Simulation summary

With transition-state theory on optB88-vdW//r2SCAN+rVV10, we obtain for the reaction C6H13S* + H2 → HexSH + H* at a full inhibitor layer of hexanethiol (bound by HexSH → C6H13S* + ½ H2; 6.1 per nm²) on pristine Cu(111) (A = 1.48 nm², P = 10 Pa) (remark: r2SCAN+rVV10 missed its lab check on layers' densities and losses) a Arrhenius activation energy of desorption of the gaseous product (250 °C) of 1.43 eV and a log10 of the rate constant of desorption of the gaseous product in s⁻¹ (250 °C) of 5.7.
With ωB97M-V/SMD//B3LYP-D4, we obtain for the first transition state in the aqueous oxidation of the Si-Ge bond of Si(GeH3)(OH)2-GeH3 (a cluster model of SiGe) by H2O2 (3 further explicit waters, etchant at 1 mol/L, multistep oxidation; at this point: Si-O forms and H transfer) a Si-Ge Wiberg bond order (bond to the leaving group) of 0.89, an intrinsic atomic orbital charge on the central Si of 1.16 e, an intrinsic atomic orbital charge on the leaving Ge of 0.14 e and a Si-O Wiberg bond order (forming bond) of 0.36.
With ωB97M-V//r2SCAN+rVV10, we obtain for the reaction Hf(NMe2)* + 3 F* → Hf vacancy + HfF3(NMe2)(g) at a top Hf atom (originally bonded to 5 F and 1 O) on amorphous HfO2 with 6.7 F per nm² (1.19 nm² cell) (remark: not checked against measurements; one patch of a glass that a learned potential made; the surface is metastable, as it has a lower form) a desorption energy of the etch product of 4.87 eV.
With HSE06 on r2SCAN+rVV10 geometries, we obtain for perovskite-type LaLuO3 (P21/m phase, (001) film, biaxial strain of -2%) (remark: not checked against measurements; 4f levels left out) a calculated band gap of 6.53 eV.
With RPBE, we obtain for Mo_4 cluster adsorbed on Co(0001) (remark: the same calculation in r2SCAN+rVV10 missed its lab check; reactions weren't searched for, so a lower one may exist) an energy of a form that breaks surface bonds, relative to the lowest intact form of 0.05 eV.
Calculations on the adsorbed product of the step N-H* + MoCl5 → N-MoCl4* + HCl on β-Si3N4 (0001) facet functionalized with NH2 at 6.0/nm² and NH at 6.0/nm² (coverage 0.67 × 10¹⁴ cm⁻²) with r2SCAN on r2SCAN+rVV10 geometries (remark: the product may have lower forms) yield a shift of the vacuum level by the adsorbate (relative to the adsorbate-free surface) of 2.09 eV.
With r2SCAN, we obtain for B migration by the interstitial mechanism in CuAl2 (I4/mcm) (remark: not checked against measurements) a migration barrier for diffusion along [001] (without zero-point energy) of 0.31 eV and a migration barrier for diffusion along [001] (with zero-point energy) of 0.28 eV.
With r2SCAN, we obtain for the midpoint of the slip by 1/6[11-2] on (111) in Au (Fm-3m) (in a short supercell) (remark: rough) an expansion normal to the fault of 0.09 Å.
Calculations on wurtzite GaN with 4.17% Mg and 2.08% Nb on the cation sublattice (zero stress, single Ga45Mg2NbN48 SQS, homogeneous polarization switching via the nonpolar h-BN-like phase) with HSE06 on r2SCAN+rVV10 geometries yield a calculated band gap (at the transition state) of 2.70 eV.
With r2SCAN, we obtain for rhodium diffusion via vacancies in titanium disilicide (Fddd) (substitutional on the Ti site, paired with V_Ti, lattice parameters a < b < c) a Bader charge of Rh (at the transition state) of -0.91 e, a magnetic moment of Rh (at the transition state) of 0.0 μB, a relaxation volume (at the transition state) of 2.5 Å³, a shortest Rh-Si distance (at the transition state) of 2.45 Å and a shortest Rh-Ti distance (at the transition state) of 3.11 Å.
With scalar-relativistic r2SCAN, we obtain for a pair of neutral Kr and Nb atoms in vacuum (minimum-energy electronic state among those found) a highest occupied orbital energy (0.7 Å apart) of -3.95 eV, a highest occupied orbital energy (0.8 Å apart) of -4.11 eV, a highest occupied orbital energy (0.9 Å apart) of -4.25 eV, a highest occupied orbital energy (1 Å apart) of -4.12 eV, a highest occupied orbital energy (1.1 Å apart) of -3.95 eV and a highest occupied orbital energy (1.2 Å apart) of -4.02 eV.
Calculations on an In atom (neighbours O at 2.00, 2.02, 2.13, 2.22, 2.55 and 2.57 Å; nearest metal Ga at 3.17 Å) in amorphous indium-gallium oxide (1:5 In:Ga) (defect-free, melt-quenched sample 2) with r2SCAN (remark: not checked against measurements; a learned potential made the glass) yield an initial-state In 1s binding-energy shift (relative to its element's mean in the defect-free film) of 0.06 eV.